Calculated properties

DFT (LDA) gives the (10-10) surface plane of TiNi2Si6 [P-3m1, No. 164] (12.8 Å thin film) a density of states within about 0.2 eV of the Fermi level of 0.391 states/eV per atom.
hybrid DFT (HSE06) predicts that a neutral Bi vacancy (site 2 of 2) in TiBi2FeO6 [R3, No. 146] (periodic cell with 30 atoms) has a mean outward shift of the defect site's first shell of neighbours of 0.275 Å and a largest shift of a host atom of 0.335 Å.
DFT (PBEsol) gives Zr2AsN [P4/mmm, No. 123] a density of states within about 0.4 eV of the Fermi level of 0.444 states/eV per atom and a highest zone-centre vibration of the computed cell of 361.8 cm⁻¹.
DFT (r2SCAN) predicts that B substituting for N (site 2 of 2) in Ta2N [P-31m, No. 162] (1 of 9 replaced) has a lattice constant a of 5.316 Å, a lattice constant c of 4.930 Å, a mean distance from the doped site to its 6 nearest neighbours of 2.199 Å and a change in volume per atom of 0.930 %.
DFT (r2SCAN) gives Zr4Au4AlGa3 [P-43m, No. 215] an elastic Debye temperature of 296.9 K.
DFT (PBEsol) gives MgAgAs-type ErPtSb a lattice constant a of 6.521 Å, a density of 11.59 g/cm³, a mean distance to the nearest neighbour of 2.824 Å and a shortest distance between two atoms of 2.824 Å.
DFT (PBEsol) predicts that the (11-20) surface plane of AuCuF6 [R-3, No. 148] (10.6 Å thin film) has a surface energy of 0.53 J/m2.
DFT (PBEsol) gives the (1 1 0) surface plane of Ru3GeSi2 [P4/mmm, No. 123] (8.3 Å thin film) a calculated band gap of 0.00 eV.
hybrid DFT (HSE06) predicts that a neutral Cu vacancy (next to 3 Au and 9 Cu) in AuCu5 [P-62m] (36-atom cell) has a density of states within about 0.4 eV of the Fermi level of 0.229 states/eV per atom.
PBEsol+DMFT gives a neutral In vacancy in InNiSb [F-43m, No. 216] (periodic cell with 24 atoms) a largest lasting moment of a d shell in the paramagnet of 0.061 μB and a largest instantaneous moment of a d shell of 0.961 μB.
rVV10 predicts that a neutral S vacancy (site 3 of 4) in TaTi2SnS8 [C2/m, No. 12] (pure-element reservoirs, 24-atom supercell) has a formation energy of 1.51 eV.
DFT (r2SCAN) gives the (10-10) surface plane of Y2Fe3Si [P6_3/mmc, No. 194] (8.8 Å thin film) (remark: doubtful: the result may have an error that comes from the set-up or the analysis) a largest spin moment on one atom of 2.856 μB.
DFT (r2SCAN) gives Al substituting for Pt (site 1 of 2) in RuRh7Pt4 [P-3m1, No. 164] (x_Al = 25%) a lattice constant a of 2.722 Å, a lattice constant c of 26.35 Å, a mean distance from the doped site to its 12 nearest neighbours of 2.628 Å and a change in volume per atom of -1.081 %.
optB88-vdW gives HgTl2F2 [I4/mmm, No. 139] a calculated widest gap near the Fermi level of 1.081 eV and a calculated gap between filled and empty levels of 1.081 eV.
DFT (LDA) predicts that Ag3Cu2 [P4mm, No. 99] has a density of states within about 0.4 eV of the Fermi level of 0.278 states/eV per atom.
vdW-DF2 gives Cr substituting for Bi in MgBi2O6 [P4_2/mnm, No. 136] (1 of 8 replaced) a net spin moment of the cell of 0.927 μB and a largest spin moment on one atom of 0.819 μB.